Computed values

1. TiCdGa2 (P4/mmm): r²SCAN electronic DOS in a window of about ±0.2 eV centered on the Fermi energy 0.336 states/eV per atom, average v_F 6.126 10⁵ m/s